Calculated properties

We ran r2SCAN shifted to the HSE06 gap on SrAgPuS3 (Cmcm) and found that its refractive index extrapolated to infinite wavelength is 2.40, its optical permittivity ε_opt is 5.74, its RI at 589 nm is 2.59, its Δn (long-wavelength limit) is 0.157, its double refraction for 589 nm light is 0.289 and its optical absorption edge at 1 μm⁻¹ (direct transitions only) is 2.25 eV.
When BaTbNpO6 (P-31c) is calculated with r2SCAN shifted to the HSE06 gap, the refractive index extrapolated to infinite wavelength is 1.96, the optical permittivity ε_opt is 3.85, the RI at 589 nm is 2.02, the Δn (long-wavelength limit) is 0.125, the double refraction for 589 nm light is 0.140 and the Abbe number Vd is 20.
When BaMg2Sb2 (I4/mmm) is calculated with r2SCAN+rVV10 shifted to the HSE06 gap, the refractive index extrapolated to infinite wavelength is 3.22, the optical permittivity ε_opt is 10.4, the RI at 589 nm is 4.10, the Δn (long-wavelength limit) is 0.289, the double refraction for 589 nm light is 1.353 and the optical absorption edge at 1 μm⁻¹ (direct transitions only) is 1.55 eV.
We ran r2SCAN+rVV10 shifted to the HSE06 gap on LiOsCl6 (C2/m) and found that its refractive index extrapolated to infinite wavelength is 2.26, its optical permittivity ε_opt is 5.11, its RI at 589 nm is 2.90, its Δn (long-wavelength limit) is 0.169, its double refraction for 589 nm light is 0.583 and its optical absorption edge at 1 μm⁻¹ (direct transitions only) is 2.01 eV.
When Bi2ZnO4 (P42/mbc) is calculated with r2SCAN shifted to the HSE06 gap, the refractive index extrapolated to infinite wavelength is 2.18, the optical permittivity ε_opt is 4.75, the RI at 589 nm is 2.26, the Δn (long-wavelength limit) is 0.018, the double refraction for 589 nm light is 0.023 and the Abbe number Vd is 19.
When LiTiNiAl (F-43m) is calculated with r2SCAN shifted to the HSE06 gap, the refractive index extrapolated to infinite wavelength is 4.66, the optical permittivity ε_opt is 21.7, the RI at 589 nm is 4.40, the optical absorption edge at 1 μm⁻¹ (direct transitions only) is 1.53 eV, the theoretical energy difference ΔE (absorption onset minus band gap) is 0.43 eV and the optical absorption edge at 10 μm⁻¹ (direct transitions only) is 1.55 eV.
When NaCaLaCl6 (P-31c) is calculated with r2SCAN+rVV10 shifted to the HSE06 gap, the refractive index extrapolated to infinite wavelength is 1.67, the optical permittivity ε_opt is 2.78, the RI at 589 nm is 1.69, the Δn (long-wavelength limit) is 0.034, the double refraction for 589 nm light is 0.036 and the Abbe number Vd is 45.
When Mg4MnSe5 (C2/m) is calculated with r2SCAN shifted to the HSE06 gap, the refractive index extrapolated to infinite wavelength is 2.48, the optical permittivity ε_opt is 6.15, the RI at 589 nm is 2.62, the Δn (long-wavelength limit) is 0.002, the double refraction for 589 nm light is 0.004 and the optical absorption edge at 1 μm⁻¹ (direct transitions only) is 3.12 eV.
We ran r2SCAN+U shifted to the HSE06 gap on Tl2MgVF6 (Fm-3m) and found that its refractive index extrapolated to infinite wavelength is 1.79, its optical permittivity ε_opt is 3.20, its RI at 589 nm is 1.82, its Abbe number Vd is 33, its optical absorption edge at 1 μm⁻¹ (direct transitions only) is 4.11 eV and its theoretical energy difference ΔE (absorption onset minus band gap) is 1.34 eV.
When CsAlMo2O8 (P-3m1) is calculated with r2SCAN shifted to the HSE06 gap, the refractive index extrapolated to infinite wavelength is 1.81, the optical permittivity ε_opt is 3.26, the RI at 589 nm is 1.84, the Δn (long-wavelength limit) is 0.030, the double refraction for 589 nm light is 0.031 and the Abbe number Vd is 31.
We ran r2SCAN shifted to the HSE06 gap on Ca10(PO4)6Se (P-3) and found that its refractive index extrapolated to infinite wavelength is 1.73, its optical permittivity ε_opt is 2.98, its RI at 589 nm is 1.75, its Δn (long-wavelength limit) is 0.012, its double refraction for 589 nm light is 0.015 and its Abbe number Vd is 51.
When La3BiS6 (R-3) is calculated with r2SCAN shifted to the HSE06 gap with spin–orbit coupling, the refractive index extrapolated to infinite wavelength is 2.55, the optical permittivity ε_opt is 6.48, the RI at 589 nm is 2.80, the Δn (long-wavelength limit) is 0.064, the double refraction for 589 nm light is 0.094 and the optical absorption edge at 1 μm⁻¹ (direct transitions only) is 2.61 eV.
We ran r2SCAN+rVV10 shifted to the HSE06 gap on ZnAl2Te2Se2 (C2) and found that its refractive index extrapolated to infinite wavelength is 2.57, its optical permittivity ε_opt is 6.58, its RI at 589 nm is 2.76, its Δn (long-wavelength limit) is 0.028, its double refraction for 589 nm light is 0.034 and its optical absorption edge at 1 μm⁻¹ (direct transitions only) is 2.76 eV.
When Ba2Pu2O7 (Imma) is calculated with r2SCAN shifted to the HSE06 gap, the refractive index extrapolated to infinite wavelength is 2.09, the optical permittivity ε_opt is 4.37, the RI at 589 nm is 2.17, the Δn (long-wavelength limit) is 0.039, the double refraction for 589 nm light is 0.056 and the optical absorption edge at 1 μm⁻¹ (direct transitions only) is 2.81 eV.
When Mg4Mo3O12 (Pnma) is calculated with r2SCAN+U shifted to the HSE06 gap, the refractive index extrapolated to infinite wavelength is 2.06, the optical permittivity ε_opt is 4.23, the RI at 589 nm is 2.11, the Δn (long-wavelength limit) is 0.013, the double refraction for 589 nm light is 0.118 and the optical absorption edge at 1 μm⁻¹ (direct transitions only) is 1.73 eV.
When MgMn2(PO4)2 (Amm2) is calculated with r2SCAN+U shifted to the HSE06 gap, the refractive index extrapolated to infinite wavelength is 1.70, the optical permittivity ε_opt is 2.88, the RI at 589 nm is 1.71, the Δn (long-wavelength limit) is 0.008, the double refraction for 589 nm light is 0.007 and the Abbe number Vd is 60.
We ran r2SCAN+rVV10 shifted to the HSE06 gap on SrPS4 (P-1) and found that its refractive index extrapolated to infinite wavelength is 2.21, its optical permittivity ε_opt is 4.86, its RI at 589 nm is 2.30, its Δn (long-wavelength limit) is 0.160, its double refraction for 589 nm light is 0.193 and its Abbe number Vd is 17.
When RhAsSe (Pca21) is calculated with r2SCAN shifted to the HSE06 gap, the refractive index extrapolated to infinite wavelength is 4.04, the optical permittivity ε_opt is 16.3, the RI at 589 nm is 5.55, the Δn (long-wavelength limit) is 0.012, the double refraction for 589 nm light is 0.110 and the optical absorption edge at 1 μm⁻¹ (direct transitions only) is 2.01 eV.
When C16H13ClN2S (P-1) is calculated with r2SCAN+rVV10 shifted to the HSE06 gap, the refractive index extrapolated to infinite wavelength is 1.99, the optical permittivity ε_opt is 3.98, the RI at 589 nm is 2.30, the Δn (long-wavelength limit) is 0.729, the double refraction for 589 nm light is 1.329 and the optical absorption edge at 1 μm⁻¹ (direct transitions only) is 2.45 eV.
We ran r2SCAN shifted to the HSE06 gap on RbAcCr2O8 (P-3m1) and found that its refractive index extrapolated to infinite wavelength is 1.84, its optical permittivity ε_opt is 3.38, its RI at 589 nm is 1.90, its Δn (long-wavelength limit) is 0.041, its double refraction for 589 nm light is 0.038 and its Abbe number Vd is 18.
We ran r2SCAN+rVV10 shifted to the HSE06 gap on Ge3Te2Se (P3m1) and found that its refractive index extrapolated to infinite wavelength is 5.57, its optical permittivity ε_opt is 31.0, its RI at 589 nm is 5.85, its Δn (long-wavelength limit) is 0.476, its double refraction for 589 nm light is 0.433 and its optical absorption edge at 1 μm⁻¹ (direct transitions only) is 0.94 eV.
We ran r2SCAN shifted to the HSE06 gap with spin–orbit coupling on Tl2AcBiS4 (P2/m) and found that its refractive index extrapolated to infinite wavelength is 3.14, its optical permittivity ε_opt is 9.84, its RI at 589 nm is 3.82, its Δn (long-wavelength limit) is 0.079, its double refraction for 589 nm light is 0.150 and its optical absorption edge at 1 μm⁻¹ (direct transitions only) is 1.21 eV.
We ran r2SCAN+rVV10 shifted to the HSE06 gap on (C6H4O2)(C6I2F4) (P-1) and found that its refractive index extrapolated to infinite wavelength is 1.89, its optical permittivity ε_opt is 3.57, its RI at 589 nm is 2.25, its Δn (long-wavelength limit) is 0.570, its double refraction for 589 nm light is 1.144 and its optical absorption edge at 1 μm⁻¹ (direct transitions only) is 2.08 eV.
When KNaTeCl6 (P312) is calculated with r2SCAN shifted to the HSE06 gap with spin–orbit coupling, the refractive index extrapolated to infinite wavelength is 1.91, the optical permittivity ε_opt is 3.65, the RI at 589 nm is 2.01, the Δn (long-wavelength limit) is 0.009, the double refraction for 589 nm light is 0.012 and the Abbe number Vd is 11.
When La3AgSnS7 (P63) is calculated with r2SCAN shifted to the HSE06 gap, the refractive index extrapolated to infinite wavelength is 2.55, the optical permittivity ε_opt is 6.53, the RI at 589 nm is 2.71, the Δn (long-wavelength limit) is 0.031, the double refraction for 589 nm light is 0.035 and the Abbe number Vd is 12.
When SnTe2Se6 (C2/m) is calculated with r2SCAN+rVV10 shifted to the HSE06 gap, the refractive index extrapolated to infinite wavelength is 4.20, the optical permittivity ε_opt is 17.6, the RI at 589 nm is 4.76, the Δn (long-wavelength limit) is 0.490, the double refraction for 589 nm light is 0.951 and the optical absorption edge at 1 μm⁻¹ (direct transitions only) is 1.02 eV.
When Mg14NiCrO16 (Pmmm) is calculated with r2SCAN+U shifted to the HSE06 gap, the refractive index extrapolated to infinite wavelength is 1.81, the optical permittivity ε_opt is 3.29, the RI at 589 nm is 1.96, the Δn (long-wavelength limit) is 0.226, the double refraction for 589 nm light is 0.545 and the optical absorption edge at 1 μm⁻¹ (direct transitions only) is 2.55 eV.
We ran r2SCAN shifted to the HSE06 gap on Li2Al(CO3)(PO4) (P21/m) and found that its refractive index extrapolated to infinite wavelength is 1.56, its optical permittivity ε_opt is 2.44, its RI at 589 nm is 1.57, its Δn (long-wavelength limit) is 0.088, its double refraction for 589 nm light is 0.092 and its Abbe number Vd is 82.
When K3PmBi2Se6 (C2/m) is calculated with r2SCAN+rVV10 shifted to the HSE06 gap, the refractive index extrapolated to infinite wavelength is 2.71, the optical permittivity ε_opt is 7.37, the RI at 589 nm is 3.04, the Δn (long-wavelength limit) is 0.251, the double refraction for 589 nm light is 0.395 and the optical absorption edge at 1 μm⁻¹ (direct transitions only) is 2.98 eV.
When NaMnCl3 (R-3) is calculated with r2SCAN+U shifted to the HSE06 gap, the refractive index extrapolated to infinite wavelength is 1.70, the optical permittivity ε_opt is 2.89, the RI at 589 nm is 1.72, the Δn (long-wavelength limit) is 0.010, the double refraction for 589 nm light is 0.011 and the Abbe number Vd is 44.
When Sb2TeI (R-3m) is calculated with r2SCAN+rVV10 shifted to the HSE06 gap, the refractive index extrapolated to infinite wavelength is 4.20, the optical permittivity ε_opt is 17.6, the RI at 589 nm is 4.31, the Δn (long-wavelength limit) is 0.270, the double refraction for 589 nm light is 0.510 and the optical absorption edge at 1 μm⁻¹ (direct transitions only) is 0.66 eV.
We ran r2SCAN+rVV10 shifted to the HSE06 gap on CsAg2BiCl6 (R3) and found that its refractive index extrapolated to infinite wavelength is 1.94, its optical permittivity ε_opt is 3.77, its RI at 589 nm is 2.00, its Δn (long-wavelength limit) is 0.007, its double refraction for 589 nm light is 0.010 and its Abbe number Vd is 22.